At the binary-encounter-Bethe (BEB) theory on G0W0 levels//ωB97X-D3(BJ) level, gaseous WS (name: tungsten monosulfide) (remark: not checked against measurements; a ground state's spin is unsure) shows a peak electron-impact total ionization cross section (TICS) of 11.1 Å² and an electron energy at the peak of the ionisation cross section of 55 eV.
According to ωB97M-V/C-PCM//B3LYP-D4, Si–N bond cleavage by aqueous OH⁻ in the silicon nitride cluster model Si(OH)$_3$-NHSiH$_3$ (without additional explicit water molecules, etchant 1 mol L⁻¹, associative route) (remark: this method missed its lab check; the change with temperature is unreliable; with so few waters the barrier may be far off; ωB97M-V's Si-N barriers are far below those from measured etch rates) has a log10 k (Eyring, per bond, k in s⁻¹, 80 °C, 1 M etchant) of 3.9.
According to r2SCAN, Re diffusion via vacancies in RhSi (Pnma, no. 62) (substitutional on the Rh site, paired with a Rh vacancy, b < a < c setting) (remark: not checked against measurements; activation energies built on it missed their lab check) has an E$_m$ along [010] of 3.11 eV, an upper estimate of the hopping barrier for two-dimensional migration within the (001) plane of 3.25 eV, an upper bound on the migration barrier for three-dimensional diffusion of 3.92 eV and a highest transition-state energy among the impurity hops, referenced to the ground-state impurity–vacancy complex of 3.11 eV.
According to HSE06, oxygen interstitial near the heterointerface of an amorphous HfO$_2$ film on amorphous InGaZn$_4$O$_7$ (z = 0.1 Å into a-HfO$_2$ (z = 0 at interface 2), nearest bonded atoms 1 O at q = +2, 2 Hf and 1 In at q = -2) (remark: one site in one model; the defect moves or rebonds away from this site; its depth differs with its charge) has a net spin magnetic moment in charge state -1 of 1 μB, a shortest bond distance from the O atom, to a neighbouring Hf, charge state -1 of 2.073 Å, an IAO partial charge on O (charge state -1) of -0.81 e and a Hirshfeld spin moment of the O atom carrying the most spin, charge state -1 of 0.55 μB.
At the RPBE level, an individual Al adatom on Cu(110) at +3% (tensile) in-plane biaxial strain (remark: not checked against measurements; the adatom is metastable, as it's lower once it enters or rearranges the surface) shows a minimum activation energy for surface diffusion by hopping of 0.163 eV, a hopping diffusion barrier E$_{hop}$ along the next-easiest direction after the easiest of 0.964 eV and an exchange diffusion barrier with a surface atom of 0.147 eV.
At the r2SCAN+rVV10 level, SiH2(NEt2)2 adsorbed on fluorinated bixbyite Y2O3(111), with 3.1 bridging F per nm² (coverage 0.52 per nm², intact) shows a net Bader charge of the adsorbate of 0.04 e and an adsorption-induced vacuum level shift of -0.03 eV.
According to collision-limit rate theory on CCSD(T)//ωB97X-D3(BJ), the gas-phase ligand exchange HfHCl3 + BH3 → HfH2Cl2 + BH2Cl (remark: not checked against measurements; no saddle was found, and the real rate may be far lower; the pair may be trapped as a complex) has a log10 of an upper limit on the rate constant (cm³ molecule⁻¹ s⁻¹) at 100 °C in the high-pressure limit of -24.7, a log10 of an upper limit on the rate constant (cm³ molecule⁻¹ s⁻¹) at 200 °C in the high-pressure limit of -21.2, a log10 of an upper limit on the rate constant (cm³ molecule⁻¹ s⁻¹) at 300 °C in the high-pressure limit of -18.9 and a log10 of an upper limit on the rate constant (cm³ molecule⁻¹ s⁻¹) at 400 °C in the high-pressure limit of -17.2.
According to transition-state theory on rev-vdW-DF2//r2SCAN+rVV10, the reaction SiCl4(g) → SiCl3* + Cl* (dissociative adsorption) at two top atoms that face each other across a trough (bare Si and bare Si) on otherwise H-terminated Si(110) (1.25 nm² surface cell) (remark: r2SCAN+rVV10 missed its lab check on barriers) has a common logarithm of the rate constant in s⁻¹ for the adsorbed reactant to cross the barrier at 800 °C of 10.7.
At the RPBE//r2SCAN+rVV10 level, the reaction Sn(dmae)* + 3 F* → Sn vacancy + SnF3(dmae)(g) (dmae = 2-dimethylaminoethoxide) at a top Sn atom (originally bonded to 5 O and 1 F) on fluorinated (110) face of rutile-phase SnO$_2$ carrying 9.3 fluorine atoms per square nanometer (1.29 nm² surface cell) (remark: not checked against measurements; a ligand is more a radical than an anion; a state may be metastable; its electronic state is in doubt; sensitive to the slab's thickness) shows a desorption energy of the volatile etch product of 2.71 eV.
At the transition-state theory on RPBE level, a single Ta adatom at a close-packed step of Ni(100) (remark: the same calculation in r2SCAN+rVV10 missed its lab check on barriers; the adatom is metastable, as it's lower once it enters or rearranges the surface) shows an interlayer mass-transport rate per path, hopping mechanism, downward, at 25 °C of 1e-20 s⁻¹, an interlayer mass-transport rate per path, hopping mechanism, downward, at 100 °C of 3.4e-14 s⁻¹, an interlayer mass-transport rate per path, hopping mechanism, downward, at 250 °C of 9e-07 s⁻¹ and an interlayer mass-transport rate per path, hopping mechanism, downward, at 400 °C of 0.012 s⁻¹.
According to r2SCAN molecular dynamics, one impact of a neutral 35 eV Ar atom on rearranged configuration of F- and NH-bearing amorphous Si$_3$N$_4$ (normal incidence at 0 K, aimed 0.1 Å off the highest Si, the path missing an F 0.6 Å above the top by 0.69 Å and an Si 0.8 Å below the top by 0.10 Å, z measured downward from the host's highest atom, negative above it) (remark: the total energy wasn't well conserved; one trajectory, not a mean; a learned potential made the glass) has a potential energy change at 1 fs of -0.01 eV, a potential energy change at 6 fs of 0.14 eV, a potential energy change at 11 fs of 1.88 eV, a potential energy change at 16.5 fs of 9.49 eV, a potential energy change at 17.7 fs of 10.57 eV and a potential energy change at 23.9 fs of 5.56 eV.
At the PBEsol level, the band of the Si-O stretch of OH bonded to Si (2 modes per cell) at the reacting site before the step Mg-O-H* + Hf(NMe2)4 → Mg-O-Hf(NMe2)3* + HNMe2 (earlier: MgCp2 binds at O-H and loses Cp as CpH, then H2O replaces the grafted group's Cp with OH, releasing CpH) on OH-terminated α-cristobalite SiO$_2$(101) with 4.9 single Si-OH groups per nm² (cell area 1.6 nm²) (remark: not checked against measurements; other bonds also changed, which the equation doesn't show; rough, from few k-points) shows an IR intensity per cell summed over both in-plane directions of 230 km/mol.